Within Boltzmann equation in the hybrid HSE06, Sr4MnTi3O12 in Im-3m (remark: without scattering by spins) is found to have a ratio of the best direction's lattice thermal conductivity to the worst's at 300 K by the Boltzmann equation in HSE06 of 1.00, a lattice thermal conductivity in its worst direction at 300 K by the Boltzmann equation in HSE06 of 6.39 W/(m K), a mean lattice thermal conductivity at 300 K by the Boltzmann equation in HSE06 of 6.39 W/(m K) and a mean lattice thermal conductivity in HSE06 at 300 K in grains of 50 nm of 5.6 W/(m K). Within Boltzmann equation in the hybrid HSE06, BaZrTe3 in Pnma (remark: k-mesh untested) is found to have a ratio of the best direction's lattice thermal conductivity to the worst's at 300 K by the Boltzmann equation in HSE06 of 2.92, a lattice thermal conductivity in its worst direction at 300 K by the Boltzmann equation in HSE06 of 0.68 W/(m K), a mean lattice thermal conductivity at 300 K by the Boltzmann equation in HSE06 of 1.17 W/(m K) and a mean lattice thermal conductivity in HSE06 at 300 K in grains of 20 nm of 0.726 W/(m K). Gd2AsO5 in P4/n was studied in Boltzmann equation in the hybrid HSE06 (remark: without scattering by spins), where its ratio of the best direction's lattice thermal conductivity to the worst's at 300 K by the Boltzmann equation in HSE06 equals 1.18, its lattice thermal conductivity in its worst direction at 300 K by the Boltzmann equation in HSE06 equals 3.84 W/(m K) and its mean lattice thermal conductivity in HSE06 at 300 K equals 4.07 W/(m K). Within Boltzmann equation in the hybrid HSE06, VOF2 in Cc (remark: without scattering by spins) is found to have a ratio of the best direction's lattice thermal conductivity to the worst's at 300 K by the Boltzmann equation in HSE06 of 1.14, a lattice thermal conductivity in its worst direction at 300 K by the Boltzmann equation in HSE06 of 6.44 W/(m K) and a mean lattice thermal conductivity in HSE06 at 300 K of 7 W/(m K). MgGeO3 ilmenite was studied in Boltzmann equation in the hybrid HSE06, where its ratio of the best direction's lattice thermal conductivity to the worst's at 300 K by the Boltzmann equation in HSE06 equals 1.29, its lattice thermal conductivity in its worst direction at 300 K by the Boltzmann equation in HSE06 equals 13.64 W/(m K), its mean width of the phonons, as a share of their frequency, in HSE06 at 300 K equals 1.2 % and its mean lattice thermal conductivity at 300 K by the Boltzmann equation in HSE06 equals 16.26 W/(m K). Hf3Al3N in Fd-3m was studied in Boltzmann equation in the hybrid HSE06 (remark: without scattering by electrons; metallic, and in good metals electrons carry most of the heat; the lattice part leaves out scattering by electrons, so may be too high), where its ratio of the best direction's lattice thermal conductivity to the worst's at 300 K by the Boltzmann equation in HSE06 equals 1.00, its lattice thermal conductivity in its worst direction at 300 K by the Boltzmann equation in HSE06 equals 5.68 W/(m K) and its mean lattice thermal conductivity in HSE06 at 300 K equals 5.68 W/(m K). TaVO4 in I41md was studied in Boltzmann equation in the hybrid HSE06 (remark: without scattering by spins), where its ratio of the best direction's lattice thermal conductivity to the worst's at 300 K by the Boltzmann equation in HSE06 equals 1.05, its lattice thermal conductivity in its worst direction at 300 K by the Boltzmann equation in HSE06 equals 12.22 W/(m K) and its mean lattice thermal conductivity in HSE06 at 300 K equals 12.7 W/(m K). InCrTeO6 in P-31c was studied in Boltzmann equation in the hybrid HSE06 (remark: without scattering by spins), where its ratio of the best direction's lattice thermal conductivity to the worst's at 300 K by the Boltzmann equation in HSE06 equals 1.33, its lattice thermal conductivity in its worst direction at 300 K by the Boltzmann equation in HSE06 equals 13.70 W/(m K) and its mean lattice thermal conductivity in HSE06 at 300 K equals 16.74 W/(m K). Within Boltzmann equation in the hybrid HSE06, PbCuF6 in P-1 (remark: without scattering by spins) is found to have a ratio of the best direction's lattice thermal conductivity to the worst's at 300 K by the Boltzmann equation in HSE06 of 2.32, a lattice thermal conductivity in its worst direction at 300 K by the Boltzmann equation in HSE06 of 1.51 W/(m K) and a mean lattice thermal conductivity in HSE06 at 300 K of 2.57 W/(m K). Zr3Al3N in Fd-3m was studied in Boltzmann equation in the hybrid HSE06 (remark: without scattering by electrons; metallic, and in good metals electrons carry most of the heat; the lattice part leaves out scattering by electrons, so may be too high), where its ratio of the best direction's lattice thermal conductivity to the worst's at 300 K by the Boltzmann equation in HSE06 equals 1.00, its lattice thermal conductivity in its worst direction at 300 K by the Boltzmann equation in HSE06 equals 8.83 W/(m K) and its mean lattice thermal conductivity in HSE06 at 300 K equals 8.83 W/(m K). MnV2O5 in Cmcm was studied in Boltzmann equation in the hybrid HSE06 (remark: without scattering by spins), where its ratio of the best direction's lattice thermal conductivity to the worst's at 300 K by the Boltzmann equation in HSE06 equals 1.12, its lattice thermal conductivity in its worst direction at 300 K by the Boltzmann equation in HSE06 equals 8.38 W/(m K) and its mean lattice thermal conductivity in HSE06 at 300 K equals 9.02 W/(m K). Within Boltzmann equation in the hybrid HSE06, Zr2TlN in P63/mmc (remark: without scattering by electrons; metallic, and in good metals electrons carry most of the heat; the lattice part leaves out scattering by electrons, so may be too high) is found to have a ratio of the best direction's lattice thermal conductivity to the worst's at 300 K by the Boltzmann equation in HSE06 of 2.74, a lattice thermal conductivity in its worst direction at 300 K by the Boltzmann equation in HSE06 of 5.43 W/(m K) and a mean lattice thermal conductivity in HSE06 at 300 K of 11.7 W/(m K). V(PO4)F in C2/c was studied in Boltzmann equation in the hybrid HSE06 (remark: without scattering by spins), where its ratio of the best direction's lattice thermal conductivity to the worst's at 300 K by the Boltzmann equation in HSE06 equals 2.41, its lattice thermal conductivity in its worst direction at 300 K by the Boltzmann equation in HSE06 equals 5.25 W/(m K) and its mean lattice thermal conductivity in HSE06 at 300 K equals 9.15 W/(m K). Within Boltzmann equation in the hybrid HSE06, ordered In0.5Ga0.5O in R-3m (remark: without scattering by electrons, k-mesh untested; metallic, and in good metals electrons carry most of the heat; the lattice part leaves out scattering by electrons, so may be too high) is found to have a ratio of the best direction's lattice thermal conductivity to the worst's at 300 K by the Boltzmann equation in HSE06 of 1.72, a lattice thermal conductivity in its worst direction at 300 K by the Boltzmann equation in HSE06 of 12.12 W/(m K), a mean lattice thermal conductivity at 300 K by the Boltzmann equation in HSE06 of 17.91 W/(m K) and a mean lattice thermal conductivity in HSE06 at 300 K in grains of 20 nm of 6.66 W/(m K). Ba2Cu2CoO2S2 in I4/mmm was studied in Boltzmann equation in the hybrid HSE06 (remark: without scattering by spins), where its ratio of the best direction's lattice thermal conductivity to the worst's at 300 K by the Boltzmann equation in HSE06 equals 2.21, its lattice thermal conductivity in its worst direction at 300 K by the Boltzmann equation in HSE06 equals 1.22 W/(m K) and its mean lattice thermal conductivity in HSE06 at 300 K equals 2.21 W/(m K). Pt2Se3 in R-3m was studied in Boltzmann equation in the hybrid HSE06+D3 (remark: without scattering by electrons; metallic, and in good metals electrons carry most of the heat; the lattice part leaves out scattering by electrons, so may be too high), where its ratio of the best direction's lattice thermal conductivity to the worst's at 300 K by the Boltzmann equation in HSE06 equals 11.14, its lattice thermal conductivity in its worst direction at 300 K by the Boltzmann equation in HSE06 equals 2.68 W/(m K), its mean lattice thermal conductivity at 300 K by the Boltzmann equation in HSE06 equals 20.77 W/(m K) and its mean lattice thermal conductivity in HSE06 at 300 K in grains of 50 nm equals 8.8 W/(m K). Ca6SeS5 in C2/m was studied in Boltzmann equation in the hybrid HSE06, where its ratio of the best direction's lattice thermal conductivity to the worst's at 300 K by the Boltzmann equation in HSE06 equals 1.09, its lattice thermal conductivity in its worst direction at 300 K by the Boltzmann equation in HSE06 equals 9.18 W/(m K), its mean width of the phonons, as a share of their frequency, at 300 K by the Boltzmann equation in HSE06 equals 0.78 % and its mean lattice thermal conductivity in HSE06 at 300 K equals 9.48 W/(m K). Fe2AlO2(BO3) in Pbam was studied in Boltzmann equation in the hybrid HSE06 (remark: without scattering by spins), where its ratio of the best direction's lattice thermal conductivity to the worst's at 300 K by the Boltzmann equation in HSE06 equals 2.32, its lattice thermal conductivity in its worst direction at 300 K by the Boltzmann equation in HSE06 equals 4.88 W/(m K) and its mean lattice thermal conductivity in HSE06 at 300 K equals 7.07 W/(m K). Within Boltzmann equation in the hybrid HSE06, SrCaMnO4 in I4mm (remark: without scattering by spins) is found to have a ratio of the best direction's lattice thermal conductivity to the worst's at 300 K by the Boltzmann equation in HSE06 of 1.75, a lattice thermal conductivity in its worst direction at 300 K by the Boltzmann equation in HSE06 of 3.26 W/(m K), a mean lattice thermal conductivity at 300 K by the Boltzmann equation in HSE06 of 4.91 W/(m K) and a mean lattice thermal conductivity in HSE06 at 300 K in grains of 50 nm of 3.4 W/(m K). Within Boltzmann equation in the hybrid HSE06, Ca2LaRuO6 in Pc (remark: without scattering by spins) is found to have a ratio of the best direction's lattice thermal conductivity to the worst's at 300 K by the Boltzmann equation in HSE06 of 1.07, a lattice thermal conductivity in its worst direction at 300 K by the Boltzmann equation in HSE06 of 2.00 W/(m K) and a mean lattice thermal conductivity in HSE06 at 300 K of 2.09 W/(m K). Within Boltzmann equation in the hybrid HSE06, CaCoSi2O6 pyroxene (remark: without scattering by spins) is found to have a ratio of the best direction's lattice thermal conductivity to the worst's at 300 K by the Boltzmann equation in HSE06 of 1.84, a lattice thermal conductivity in its worst direction at 300 K by the Boltzmann equation in HSE06 of 4.73 W/(m K) and a mean lattice thermal conductivity in HSE06 at 300 K of 6.21 W/(m K). Within Boltzmann equation in the hybrid HSE06, CaGd2Te4 in P2/m (remark: without scattering by spins) is found to have a ratio of the best direction's lattice thermal conductivity to the worst's at 300 K by the Boltzmann equation in HSE06 of 2.19, a lattice thermal conductivity in HSE06 at 300 K in the worst direction of 1.44 W/(m K) and a mean lattice thermal conductivity at 300 K by the Boltzmann equation in HSE06 of 2.40 W/(m K). Within Boltzmann equation in the hybrid HSE06, ScMo2O6 in P21 (remark: without scattering by spins) is found to have a ratio of the best direction's lattice thermal conductivity to the worst's at 300 K by the Boltzmann equation in HSE06 of 1.23, a lattice thermal conductivity in its worst direction at 300 K by the Boltzmann equation in HSE06 of 8.69 W/(m K) and a mean lattice thermal conductivity at 300 K by the Boltzmann equation in HSE06 of 9.61 W/(m K). Gd2H4S in R-3m was studied in Boltzmann equation in the hybrid HSE06 (remark: without scattering by spins), where its ratio of the best direction's lattice thermal conductivity to the worst's at 300 K by the Boltzmann equation in HSE06 equals 1.41, its lattice thermal conductivity in HSE06 at 300 K in the worst direction equals 12.52 W/(m K) and its mean lattice thermal conductivity at 300 K by the Boltzmann equation in HSE06 equals 15.94 W/(m K).